Q: What does DFT-PBEsol give for NaAuO in Cmme?
A: The formation energy is -0.74 eV atom⁻¹.

Q: What does DFT (LDA) give for PbGeSi2N4O2 in P1 (remark: doubtful: it includes the strain energy of another functional's geometry)?
A: The formation energy is -1.08 eV atom⁻¹.